Calculated properties

Na at the Al position (Na_Al) in RhAl (space group Pm-3m, #221) was studied in PBEsol on r2SCAN geometries (remark: not checked against measurements), where its solution energy (against bulk Na and bulk Al) equals 2.44 eV.
An O atom (bonded to C and Si; one of 2 alike) of intact adsorbed Si(OMe)4 on pristine copper (111) substrate (adsorbed at an areal density of 1.14/nm²) was studied in RPBE ΔSCF on r2SCAN+rVV10 geometries (remark: not checked against measurements; the hole is probably overscreened in this small cell), where its core-level O 1s binding-energy shift (relative to O bonded to C and Si in gaseous Si(OMe)4, after adding the adsorbate-free surface's work function) equals -0.15 eV.
Within harmonic transition-state theory on optB88-vdW//rev-vdW-DF2, the reaction CH2NH* → CHNH* + H* on Al-terminated NiAl(100) (remark: the same calculation in rev-vdW-DF2 missed its lab check on barriers) is found to have a log10 of the forward rate constant in s⁻¹ (200 °C) of 6.3, a log10 of the forward rate constant in s⁻¹ (300 °C) of 7.5, a log10 of the forward rate constant in s⁻¹ (400 °C) of 8.4, a log10 of the backward rate constant in s⁻¹ (300 °C, per site at unit coverages) of 3.6 and a log10 of the reaction probability per collision from the gas (300 °C) of 0.0.
Within r2SCAN+rVV10, the reaction B-O + H2 → B-H + H-O of one molecule with one B-O bond in B-doped silica glass with B/Si = 4/15 (simulated as Si30B8O72) (one scissile bond (1.37 Å, chosen for a low TS), attacked B center bound to 3 O, leaving-group O to 1 B and 1 Si at 124° to the scissile bond) (remark: the glass is a bond-switching model) is found to have a zero-point correction to the energy of the molecule beside the bond before it reacts (relative to the free gas and the empty glass) of 0.08 eV, a zero-point correction to the transition-state energy (relative to the free gas and the empty glass) of 0.13 eV and a zero-point correction to the reaction energy (from the free gas and the empty glass) of 0.25 eV.
(Sr, Ge) co-doped layered hexagonal GaN with 4.17% Sr and 4.17% Ge on the cation sites, layers held flat (fully relaxed Ga44Sr2Ge2N48 supercell, one special quasi-random structure) was studied in r2SCAN+rVV10, where its mean Bader charge of Ga equals 1.69 e, its mean Bader charge of Sr equals 1.41 e, its mean Bader charge of Ge equals 2.09 e and its mean Bader charge of N equals -1.70 e.
LiF (space group Fm-3m, #225) ([110] tensile deformation with full transverse and shear relaxation) was studied in r2SCAN (remark: this method missed its lab check; in r2SCAN an instability sets in before the peak), where its ideal tensile strength (first peak of the true stress) equals 14.8 GPa and its ratio of the ideal strength to the Young's modulus equals 0.099.
Within optB88-vdW//rev-vdW-DF2, MoO2Br2* dissociation to MoO2Br* + Br* on CH3/Mo(321) with 7.2 CH3 species/nm² (in-plane cell area 1.11 nm²) (remark: the same calculation in rev-vdW-DF2 missed its lab check on clean surfaces' barriers; the layer rearranges into a higher form than its reference, and a lower one may exist; the search may have missed a lower arrangement of the layer; the clean surface's value is doubtful; further bonds break past the saddle) is found to have an energy of the transition state less that on the clean surface, both relative to the gas of 3.41 eV.
Within HSE06, S on Si's site near the interface of SiO2 on Si0.75Ge0.25(001) strained to Si (at a depth of 3.9 Å in the Si0.75Ge0.25 from interface 1) (remark: one site in one model; shallow levels aren't counted) is found to have a stable charge with the Fermi level at the VBM of Si0.75Ge0.25 of 1 e and a stable charge with the Fermi level at the CBM of Si0.75Ge0.25 of 0.00 e.
An O atom (bonded to 3 Ga; 3.46 Å from the defect) at interstitial H (charge -1; as a hydroxyl; nearest metals Ga at 2.3 Å, Ga at 2.4 Å, In at 2.7 Å, In at 2.8 Å and In at 3.0 Å) in amorphous In-Ga-Zn oxide (In:Ga:Zn = 2:3:1) was studied in r2SCAN (remark: such values missed their lab check; a learned potential made the glass; metals trap two of the electrons, and in HSE06 such forms are almost never as stable as charge +1; includes a lasting rearrangement of the glass), where its quadrupole coupling C_Q of ¹⁷O equals 5.57 MHz and its field-gradient asymmetry η equals 0.29.
The band of the skeletal bend at C bonded to three C and Ru (mixed with the antisymmetric Ru-C stretch of CH bonded to two C and Ru; one mode per cell) at the reacting site before the step O-H* + O-Ru(EtCp)* → (O)2Ru* + EtCpH (earlier: Ru(EtCp)(dmpd) binds at O-H and loses dmpd as Hdmpd; dmpd = 2,4-dimethylpentadienyl) on amorphous SiO2 with 4.1 OH/nm² (in-plane cell area of 1.5 nm²) was studied in PBEsol (remark: not checked against measurements; one small patch, and a learned potential made the glass; rough, from few k-points), where its infrared intensity (per cell, summed over both in-plane directions) equals 0.1 km/mol.
A pair made of Sr at the Hf position and S at the O position (Sr_Hf–S_O) in m-HfO2 (charge -2, on the O site with 3 Hf at 2.04 to 2.14 Å, atom: S with 4 Hf at 2.39 to 3.17 Å, 7 O at 2.64 to 2.98 Å and 1 Sr at 2.77 Å, part of the defect) was studied in r2SCAN, where its Bader charge of S (ground state) equals -1.16 e.
Within r2SCAN, a free-standing 0.61 nm thick (112) film of Pt2Si (space group I4/mmm) (3 atomic layers, 300 K, current along [11-1]) (remark: not checked against measurements) is found to have a ballistic conductance per width of 5.53 G₀/nm, a ballistic conductance per cross-sectional area of 0.701 ×10¹⁵ S/m², a ratio to the bulk's ballistic conductance per area of 0.871 and a ratio to the bulk's conductivity (at the same constant relaxation time) of 0.831.
Hf at the Sr position (Hf_Sr) in Aurivillius-phase SrBi2Ta2O9 (space group Cmc21, #36) was studied in DD-RSH-CAM, where its distance from the Hf atom to its nearest neighbour, O (charge +2) equals 2.12 Å and its displacement of the Hf atom from the lattice site (charge +2) equals 0.32 Å.
Within DD-PBE0 on HSE06 geometries, S on O's site in HfZrO4 (space group Pc) (polar orthorhombic phase, Hf and Zr in alternate (001) planes, charge +3, spin 1/2, on the O site with 2 Hf and 1 Zr at a mean 2.11 Å, about C1 symmetry, nucleus: Zr with 7 O at 1.97 to 2.37 Å, 4.38 Å from the atom with the most spin) (remark: this charge is never the stable one) is found to have a quadrupole coupling eQVzz/h of ⁹¹Zr of 21.4 MHz and a net spin on the atom (in its Voronoi cell) of 0.010 electrons.
Within r2SCAN+rVV10, the etch reaction InF3(s) + 3 Htfac(g) → In(tfac)3(g) + 3 HF(g) (tfac = trifluoroacetylacetonate) of InF3 (bulk) (space group R-3c) is found to have an overall reaction energy per atom removed of 1.83 eV.
Within DD-PBE0 on HSE06 geometries, a pair made of Te at the As position and As on the Ga site (Te_As–As_Ga) in ZB GaAs (charge 0, spin 1/2, about C3v symmetry, nucleus: Ga with 4 As at 2.44 to 2.45 Å, 7.13 Å from the atom with the most spin, mean of 3 alike) is found to have a net spin on the atom (in its Voronoi cell) of 0.006 electrons.